Simulation summary

We ran r²SCAN+SOC on the (11-20) surface of InBP2 in P3m1 (5.4 Å film) (remark: doubtful: it includes the strain energy of another functional's geometry) and found that its γ_surf is 0.20 J/m^2.
We ran r²SCAN-L on a neutral nitrogen-site vacancy (VN) (next to 3 Hf and 3 Ti) in triclinic Ti5Hf2C2N5 in P-1 (28-site supercell) and found that its average DOS within approximately ±0.4 eV of the Fermi level is 0.357 states/eV per atom.